Calculated properties

- RhSmGe [Pnma]: r2SCAN ⟨V_Bader⟩(Sm) 18.1 Å^3, ⟨V_Bader⟩(Rh) 21.0 Å^3, ⟨V_Bader⟩(Ge) 19.1 Å^3
- BaAuSb3 [P21/m]: r2SCAN+rVV10 elastic stiffness C11 85.7 GPa, elastic stiffness C12 47.9 GPa, elastic stiffness C13 36.9 GPa, elastic stiffness C22 65.2 GPa, elastic stiffness C23 40.4 GPa, elastic stiffness C33 71.8 GPa
- Al2U3Si3 [I4cm]: r2SCAN magnetization M 0.00 μ_B/atom
- CaCoSi4O10 [Ccce]: r2SCAN+U E_hull 33 meV per atom, calculated density 3.00 g/cm^3
- IrSr3Ba [Cmcm]: r2SCAN+rVV10 lightness in the CIE L*a*b* color space 74, a* (CIELAB colour) -3, CIELAB b* 3, colour coordinate C* (CIELAB) 4
- GaCo3Gd3 [Cmcm]: r2SCAN theoretical band gap E_g 0.00 eV
- Li2TlSb [Fm-3m]: r2SCAN m_e* 0.20 m₀
- CaCsBr3 [I4/mcm]: r2SCAN+rVV10 unsigned quadrupole coupling constant (QCC) of Ca 0.301 MHz, max. NQR freq. (Ca) 0.064 MHz
- C21H14NOP [P21]: r2SCAN+rVV10 shifted to the HSE06 gap theoretical energy difference ΔE (absorption onset minus band gap) 0.02 eV, photon energy at which the direct absorption coefficient reaches 10 μm⁻¹ 3.12 eV, absorption coefficient at 589 nm from direct transitions 0.00 per μm, ideal solar cell efficiency for a 0.5 μm thick absorber with direct absorption only 2.4 %
- Lu3Ga5 [Pnma]: r2SCAN Fermi-level DOS projected onto Lu 5d orbitals (per eV per Lu atom) 0.61, Fermi-level DOS projected onto Lu 4f orbitals (per eV per Lu atom) 0.004, Fermi-level DOS projected onto Ga 4s orbitals (per eV per Ga atom) 0.030, Fermi-level DOS projected onto Ga 4p orbitals (per eV per Ga atom) 0.30
- Pd2Rh3V3 [Immm]: r2SCAN plasma energy ħω_p 3.51 eV, root-mean-square Fermi velocity 2.87 ×10⁵ m/s, λ × ρ_0 12.7 ×10⁻¹⁶ Ω m², ħω_p,min 2.58 eV, ħω_p (max) 4.09 eV, electrical resistivity times electron mean free path (ρ·λ) for transport along the best axis 9.37 ×10⁻¹⁶ Ω m²
- Ta2FeSr3O9 [C2/m]: r2SCAN+U electron density-of-states effective mass 0.80 m₀, effective density of states at the conduction band edge at 300 K 1.8e+19 cm⁻³, energy difference from the first conduction band to the next with the same spin 0.08 eV, hole mass 7.0 m₀, valence band DOS mass 9.8 m₀, N_v at 300 K 7.7e+20 cm⁻³